First-principles data

- Fe8Pt in I4/mmm, (100)-oriented surface, 8.6 Å thin film: HSE06 (remark: doubtful: it includes the strain energy of another functional's geometry) γ_surf 1.97 J m-2
- In6Sc5Ti in Immm, (001)-oriented surface, 6.6 Å thin film: vdW-DF WF 3.31 eV
- B2LaTi2 in Fmmm: PBEsol+DMFT highest long-lived on-site d-electron moment in the paramagnetic (PM) phase 0.175 Bohr magnetons, largest instantaneous d-electron local moment 1.585 Bohr magnetons, m*/m_band 1.159
- Pb2SnS3, (100) film, about 8 Å thick ({110} on the underlying cubic axes), with Hg for the outermost Pb: vdW-DF-cx E_vac − E_VBM 5.00 eV
- sodium niobate (NaNbO3) in Pmc2_1, neutral vacancy on the O sublattice (site 2 of 4), 40-atom host supercell: r²SCAN (remark: doubtful) total spin moment per cell 0.221 Bohr magnetons, largest local spin magnetic moment μ_spin 0.021 Bohr magnetons
- BaCuMg in P4/nmm, (100)-oriented surface, 10.8 Å thin film: r²SCAN DOS within ~0.2 eV of E_F 0.779 states/eV per atom
- Mo2NbS10W2 in Cm, ultrathin sheet, 2-layer stack: rVV10 DOS within ~0.2 eV of E_F 0.273 states/eV per atom
- Au4Ag7 in P-6m2, neutral Au vacancy (10-fold site), 33-atom cell: r2SCAN+SOC DOS within ~0.4 eV of E_F 0.271 states/eV per atom
- Al5Co2 in P6_3/mmc, Sn atom occupying an Al lattice site (next to 10 Al and 3 Co), 1 in every 20 substituted: r²SCAN energy of substitution 1.29 eV
- FeMn2 in C2/m, (001)-oriented surface, 11.2 Å thin film: PBEsol average distance from each atom to its closest neighbor 2.332 angstrom, vertical distance between the film's topmost and bottommost nuclei 9.439 angstrom, minimum atomic pair distance r_min 2.255 angstrom
- GeHf2Si2TiZr3 in Amm2: PBEsol+DMFT highest long-lived on-site d-electron moment in the paramagnetic (PM) phase 0.096 Bohr magnetons, largest instantaneous d-electron local moment 1.628 Bohr magnetons, m*/m_band 1.040
- ScAu3O6 in P-1, P substituting for O (site 2 of 3), 8.33% P: r²SCAN length of lattice vector a 4.428 angstrom, lattice constant b 5.766 angstrom, unit-cell edge length c 5.881 angstrom, mean distance between the dopant and its 3 nearest neighbours 2.039 angstrom, change in cell volume per atom 4.174 %
- BaH4O4P2 in Ccce, neutral H self-interstitial, supercell size: 44 atoms, reference: pure elements: HSE06+D3(BJ) (remark: doubtful: it includes the strain energy of another functional's geometry) E_f 2.66 eV
- Ti6CN2 in P42/mnm: PBEsol+DMFT highest long-lived on-site d-electron moment in the paramagnetic (PM) phase 0.077 Bohr magnetons, largest instantaneous d-electron local moment 1.574 Bohr magnetons, m*/m_band 1.186
- TiMo3 in Fm-3m: r²SCAN DOS within ~0.4 eV of E_F 0.792 states/eV per atom
- InSe3 in P1, Bi atom occupying a Se lattice site (site 6 of 6), 4.17% Bi-doped: HSE06+D3(BJ) theoretical largest spacing between adjacent energy levels near the Fermi level 1.125 eV, theoretical E_gap (HOMO-LUMO) 0.000 eV
- YScPd2 in Fm-3m: r²SCAN length of lattice vector a 6.804 angstrom
- Ag2RuV in P4/nmm, neutral Ru-on-Ag antisite defect (next to 8 Ag and 4 Ru), 32-atom host supercell: r²SCAN DOS within ~0.4 eV of E_F 0.567 states/eV per atom
- Ag2Zn5Al in I4/mmm: OFR2 DOS within ~0.4 eV of E_F 0.293 states/eV per atom
- CdSe3TeZn3 in P3m1, (11-20)-oriented surface, 4.1 Å thin film: r²SCAN γ_surf 0.21 J m-2
- Br5SbSr4 in C2/m, (010)-oriented surface, 9.2 Å thin film: BEEF-vdW theoretical E_g 0.91 eV
- LaZnAl in C2/m: MACE-MPA-0 (machine-learned potential) enthalpy of formation -0.44 eV atom⁻¹
- Bi2Ca4O2Sr in Pmm2: SCAN harmonic mean of the directional hole effective masses 0.192 m₀, ΔE_mix vs. P4/mmm Sr5Bi2O2 and P4/mmm Ca5Bi2O2 10.85 meV atom⁻¹
- CaMg6Y in P4/mmm, neutral Y-on-Ca antisite, 32-atom cell: r2SCAN-L DOS within ~0.4 eV of E_F 0.775 states/eV per atom